Simulation summary

the (10-10) Mo2FeRbO8 surface (P-3) (thickness t = 4.9 Å) was studied in PBEsol (remark: not the ground state), where its maximum atom-resolved spin moment equals 2.391 μ_B.
Within r2SCAN, CoS2O6F2 (P-3) is found to have a maximum atom-resolved spin moment of 2.687 μ_B.